Computed values

HSE06-D3(BJ)//r2SCAN+rVV10 gives the ligand transfer Cl* + Hacac → acac* + HCl, which hands acac to the added Co atom (originally bonded to 4 Cl) on (10-14) surface of CoCl2 with one extra CoCl2 unit (periodic surface cell, 1.49 nm² in area) (remark: r2SCAN+rVV10 missed its lab check on barriers; a higher saddle may lie on the way) an activation barrier (from the adsorbed state) of 0.78 eV, a transition-state energy (relative to the separated reactants) of -0.67 eV, a reverse barrier (from the adsorbed products) of 0.26 eV and an overall barrier (largest rise from any state to a later one, desorption included) of 0.84 eV.

HSE06-D3(BJ)//r2SCAN+rVV10 gives the reaction GeCl3* + H* → GeCl2* + HCl(g) (elimination from an adsorbed fragment; the group's Cl leaves with the other site's H) at the two atoms of one dimer (Si-GeCl3 and Si-H) on 2×1-reconstructed Si(001) with all other surface sites terminated by H (simulation box cross-sectional area: 2.36 nm2) (remark: not checked against measurements; the saddle may be that of another motion) an activation barrier of 2.74 eV.

r2SCAN+rVV10 gives the etch step (*Ge)(*Si)(*SiH)GeF + HF(g) + H2O(g) → (*Si)(*SiH)GeF2 + *GeH + H2O(g) (HF breaking the Ge-Ge back bond, with H2O as the proton's relay) on Si0.5Ge0.5(100)-(2×1), with one H on each dimer atom (at the Ge that starts bonded to F at 1.77, Si at 2.40, Si at 2.47 and Ge at 2.44 Å, whose 2.44 Å bond breaks, 1.22 nm² cell) (remark: this method missed its lab check on barriers; one random arrangement of the alloy) an activation barrier (from the adsorbed state) of 1.62 eV, a transition-state energy (relative to the separated reactants) of 0.54 eV and a reverse barrier (from the adsorbed products) of 0.85 eV.

RPBE//r2SCAN+rVV10 gives the etch step (*Ge)2(*GeBr)GeBr + HCl(g) → (*Ge)2GeBrCl + *GeHBr (HCl breaking the Ge-Ge dimer bond) on Br/Ge(100)-(2×1) with Br-Ge-Ge-Br dimers (simulation box with 1.28 nm² in-plane area) (remark: r2SCAN+rVV10 missed its lab check on barriers) an activation barrier (from the adsorbed state) of 2.44 eV, a transition-state energy (relative to the separated reactants) of 2.45 eV and a reverse barrier of 0.99 eV.

HSE06-D3(BJ)//r2SCAN+rVV10 gives the reaction N-H* + Si3H8 → N-SiH2(SiH3)* + SiH4 (first ligand exchange) on β-Si3N4(0001) with respective NH2 and NH surface densities of 6.0 and 6.0 nm⁻² (simulation box cross-sectional area: 1.50 nm2) (remark: r2SCAN+rVV10 missed its lab check on barriers; a higher saddle may lie on the way; the saddle covers only part of the step) an activation barrier (from the adsorbed state) of 1.14 eV, a transition-state energy (relative to the separated reactants) of 0.54 eV, a reverse barrier (from the adsorbed products) of 1.51 eV and an overall barrier (largest rise from any state to a later one, desorption included) of 1.14 eV.

rev-vdW-DF2//r2SCAN+rVV10 predicts that the reaction O-VO(OiPr)2* → O-VO(OH)(OiPr)* + MeCH=CH2 (alkene elimination; following O-H* + VO(OiPr)3 → O-VO(OiPr)2* + iPrOH; the grafted V is bonded to one O of the surface) on silanol-terminated SiO2(101) in the α-cristobalite structure, αOH = 4.9 OH/nm² (single silanols only) (slab model with a 1.63 nm² lateral cell) (remark: not checked against measurements) has an activation barrier of 1.73 eV and a reverse barrier (from the adsorbed products) of 1.01 eV.

RPBE//r2SCAN+rVV10 predicts that the reaction SiCl3* → SiCl2* + Cl* (further dissociation; following Si2Cl6 → SiCl3* + SiCl3*; the grafted Si is bonded to no atom of the surface; SiCl3 = trichlorosilyl) on bare TiN(100) surface (slab model with a 1.16 nm² lateral cell) (remark: not checked against measurements; its electronic state is in doubt) has an activation barrier of 0.78 eV and a reverse barrier of 0.35 eV.

ωB97M-V//r2SCAN+rVV10 predicts that the etch step *SH + *SH → *S + H2S(g) (H2S forming from SH and a neighbouring SH; once the site has reacted with 2 HBr) on clean zincblende ZnS(110) (periodic surface cell, 1.22 nm² in area) (remark: not checked against measurements; the initial surface may have a lower form) has an activation barrier of 1.11 eV and a reverse barrier (from the adsorbed products) of 1.04 eV.

r2SCAN+rVV10 gives the reaction AsHC(CH3)3* → AsH* + H* + CH2C(CH3)2(g) (β-hydride elimination; the group's β H atom goes to a surface P atom that is bonded to its site) at two bonded surface atoms (In-AsHC(CH3)3 and P-H) on otherwise clean (110)-oriented InP surface (slab model with a 1.47 nm² lateral cell) (remark: not checked against measurements; a lower path may exist) an activation barrier of 2.67 eV and a reverse barrier (from the adsorbed products) of 1.01 eV.

RPBE//r2SCAN+rVV10 predicts that the reaction TiCl4 → TiCl3* + Cl* (dissociative adsorption) on bare MgO(100) surface (slab model with a 1.41 nm² lateral cell) (remark: r2SCAN+rVV10 missed its lab check on barriers; the saddle covers only part of the step) has an activation barrier (from the adsorbed state) of 0.61 eV and a transition-state energy (relative to the separated reactants) of -0.09 eV.

r2SCAN+rVV10 gives the etch step SOCl2(g) → 2 Cl (each on 1 W) + SO (on 1 O) (SOCl2 breaking its S-Cl bond) on adsorbate-free m-WO3(001) (periodic surface cell, 1.08 nm² in area) (remark: not checked against measurements) an activation barrier (from the adsorbed state) of 0.58 eV, a transition-state energy (relative to the separated reactants) of -0.09 eV, a reverse barrier of 0.61 eV and an overall barrier (largest rise from any state to a later one) of 0.58 eV.

rev-vdW-DF2//r2SCAN+rVV10 predicts that the ligand transfer F* + Al(CH3)3 → CH3* + AlF(CH3)2, which hands CH3 to a top Zr atom (originally bonded to 6 F) on (-111) surface of β-ZrF4 (periodic surface cell, 1.80 nm² in area) (remark: r2SCAN+rVV10 missed its lab check on barriers; a higher saddle may lie on the way; a lower path may exist) has an activation barrier (from the adsorbed state) of 0.32 eV, a transition-state energy (relative to the separated reactants) of -0.31 eV and a reverse barrier (from the adsorbed products) of 0.56 eV.

HSE06-D3(BJ)//r2SCAN+rVV10 predicts that the ligand transfer F* + SiBr(CH3)3 → Br* + SiF(CH3)3, which hands Br to a top Zn atom (originally bonded to 4 F and 1 O) on fluorinated w-ZnO(10-10) (11.9 F/nm²) (periodic surface cell, 1.34 nm² in area) (remark: r2SCAN+rVV10 missed its lab check on barriers; the barrier may be largely the molecule's release from another site; the surface is metastable, as it has a lower form) has an activation barrier (from the adsorbed state) of 0.69 eV, a transition-state energy (relative to the separated reactants) of -0.11 eV and a reverse barrier (from the adsorbed products) of 1.15 eV.

HSE06-D3(BJ)//r2SCAN+rVV10 gives the etch step (*Si)3CH + O(g) → (*Si)3C• + OH(g) (O• taking H) on 4H-SiC(000-1) with one H on each top C atom (periodic surface cell, 0.98 nm² in area) (remark: this method missed its lab check on barriers; on the hexagonally stacked one of this polytype's two terraces; semilocal DFT tends to lower or remove radicals' barriers; the gas has taken charge in one state, which semilocal DFT tends to put too low) an activation barrier (from the adsorbed state) of 0.01 eV.

rev-vdW-DF2//r2SCAN+rVV10 predicts that the etch step Br2(g) → Br (on 1 O) + Br (on 1 Sn) (Br2 breaking its Br-Br bond) on pristine rutile SnO2(110) (simulation box with 1.29 nm² in-plane area) (remark: not checked against measurements; may be too low, as electrons may enter the slab's coarsely sampled conduction band; sensitive to the slab's thickness) has an activation barrier (from the adsorbed state) of 0.37 eV, a transition-state energy (relative to the separated reactants) of -0.65 eV and a reverse barrier of 0.31 eV.

rev-vdW-DF2 on r2SCAN+rVV10 geometries gives the reaction Zn-O + H2 → Zn-H + H-O of one molecule with one Zn-O bond in ZnSnO3 (amorphous) (for one 1.99 Å bond chosen as representative, with 4 O around the Zn under attack and 4 Zn around the leaving O, at 90°, 109° and 113° to the bond) (remark: barely checked against measurements; a learned potential made the glass; other bonds change too; probably about 0.2 eV too low, to judge by coupled cluster on molecules; the search is unsure in glasses with a metal; reducing the cations instead may be far more favourable; includes the molecule's move from another atom, where it may react more easily; a higher saddle may lie on the way) an activation barrier (from the molecule's lowest state beside the bond) of 0.46 eV.

rev-vdW-DF2//r2SCAN+rVV10 predicts that the ligand transfer F* + SnCl4 → Cl* + SnFCl3, which hands Cl to a top Al atom (originally bonded to 6 F) on six-coordinate site of α-AlF3(01-12) (periodic surface cell, 1.92 nm² in area) (remark: r2SCAN+rVV10 missed its lab check on barriers; a higher saddle may lie on the way; a lower path may exist; the saddle may be that of another motion) has an activation barrier (from the adsorbed state) of 1.10 eV, a transition-state energy (relative to the separated reactants) of -0.01 eV, a reverse barrier (from the adsorbed products) of 0.99 eV and an overall barrier (largest rise from any state to a later one, desorption included) of 1.78 eV.

HSE06-D3(BJ)//r2SCAN+rVV10 predicts that the reaction O-H* + (O)2AlMe* → (O)3Al* + CH4 (later ligand exchange; following O-H* + AlMe3 → O-AlMe2* + CH4 and then O-H* + O-AlMe2* → (O)2AlMe* + CH4; the grafted Al is bonded to two O and one OH of the surface) on OH-terminated α-Al2O3(0001) with a bridging-OH coverage of 15.3 per nm² (slab model with a 1.37 nm² lateral cell) (remark: r2SCAN+rVV10 missed its lab check on barriers) has an activation barrier of 1.08 eV and a reverse barrier (from the adsorbed products) of 1.14 eV.

rev-vdW-DF2//r2SCAN+rVV10 predicts that the reaction C(CH3)3* → H* + CH2C(CH3)2(g) (β-hydride elimination; the group's β H atom goes to the Ga atom that bore the alkyl) at a threefold atom at the trench's edge and the dimer atom that it bears (Ga-C(CH3)3 and bare As) on otherwise clean GaAs(001) with the β2(2×4) reconstruction (slab model with a 2.55 nm² lateral cell) (remark: not checked against measurements) has an activation barrier of 1.19 eV, a reverse barrier (from the adsorbed products) of 0.32 eV and an overall barrier (largest rise from any state to a later one, desorption included) of 1.24 eV.

rev-vdW-DF2//r2SCAN+rVV10 gives the reaction Al(CH3)3(g) → Al(CH3)2* + CH3* (dissociative adsorption; Al(CH3)2 goes to the Sb atom and CH3 to the In atom) at two bonded surface atoms (bare In and bare Sb) on clean InSb (110) (slab model with a 1.80 nm² lateral cell) (remark: r2SCAN+rVV10 missed its lab check on barriers) an activation barrier (from the adsorbed state) of 0.43 eV, a transition-state energy (relative to the separated reactants) of -0.16 eV, a reverse barrier of 0.39 eV and an overall barrier (largest rise from any state to a later one) of 0.43 eV.

RPBE//r2SCAN+rVV10 predicts that the reaction SiH4(g) + H* → SiH3* + H2(g) (exchange with a surface group; the molecule's H atom bonds to the surface group's H atom, and the rest of the molecule stays on the surface) at a surface N atom on hydrogen-covered InN(000-1) (θ_H = 0.75 ML, cell area 1.30 nm²) (remark: not checked against measurements) has an activation barrier (from the adsorbed state) of 0.67 eV, a transition-state energy (relative to the separated reactants) of 0.91 eV, a reverse barrier (from the adsorbed products) of 0.83 eV and an overall barrier (largest rise from any state to a later one, desorption included) of 0.91 eV.

rev-vdW-DF2 on r2SCAN+rVV10 geometries gives the reaction Na-O + H2 → Na-H + H-O of one molecule with one Na-O bond in Na2Si2O5 (amorphous) (at one 2.41 Å bond picked for a low transition state, with the attacked Na bonded to 4 O, and the leaving O to 1 Si and 4 Na at angles of 76°, 89°, 112° and 137° to the bond) (remark: barely checked against measurements; a learned potential made the glass; other bonds change too; probably about 0.2 eV too low, to judge by coupled cluster on molecules; the search is unsure in glasses with a metal; includes the molecule's move from another atom, where it may react more easily) an activation barrier (from the molecule's lowest state beside the bond) of 1.32 eV.

rev-vdW-DF2//r2SCAN+rVV10 gives the reaction N-GaCl2* + NH3 → N-GaCl(NH2)* + HCl (co-reactant's ligand exchange; following N-H* + GaCl3 → N-GaCl2* + HCl; the grafted Ga is bonded to one N and one NH2 of the surface) on GaN(10-10), with one NH2 on each top Ga and one H on each top N (0.99 nm² cell) (remark: r2SCAN+rVV10 missed its lab check on barriers; a higher saddle may lie on the way) an activation barrier (from the adsorbed state) of 0.71 eV, a transition-state energy (relative to the separated reactants) of 0.28 eV, a reverse barrier (from the adsorbed products) of 0.75 eV and an overall barrier (largest rise from any state to a later one, desorption included) of 1.49 eV.

r2SCAN+rVV10 predicts that the reaction Et* + H* → C2H6 (ligand's removal by adsorbed hydrogen; following C2H6 → Et* + H*) on bare W(110) (1.13 nm² cell) (remark: not checked against measurements) has an activation barrier of 1.66 eV and a reverse barrier (from the adsorbed products) of 0.62 eV.